EAM (force field) run on CoCu3 intermetallic (#12) finished: Voigt–Reuss–Hill shear modulus = 55.12 GPa, E_Hill = 144.9 GPa, ν_VRH = 0.315, longitudinal sound speed in the polycrystalline material = 4.788 km/s, transverse acoustic velocity vT in polycrystalline form = 2.490 km/s, elastic-constant Debye temperature TD = 365.9 K
SevenNet-0 (machine-learned potential) run on LaNdCrO4 (I4mm) finished: Voigt–Reuss–Hill shear modulus = 61.00 GPa, E_Hill = 159.3 GPa, elastic stiffness constant C11 = 275.7 GPa, elastic stiffness constant C12 = 123.8 GPa, elastic stiffness constant C13 = 68.98 GPa, elastic stiffness constant C33 = 192.1 GPa